Computed values

Ga4In4Se7Te (space group P3m1); rev-vdW-DF2; lattice parameter along the a axis: 3.962 Å; c lattice constant: 33.03 Å; ρ: 5.245 g/cm^3; mean nearest-neighbor separation: 2.605 Å
Sn2In3PtSr3 (space group P-62m), -1% uniaxial strain along [0001]; r²SCAN; lattice parameter along the a axis: 7.840 Å; c lattice constant: 4.683 Å; ρ: 6.928 g/cm^3; mean nearest-neighbor separation: 3.058 Å; shortest Pt–X distance (X in the first shell): 2.952 Å; distance from platinum to the furthest atom in its first coordination sphere: 3.169 Å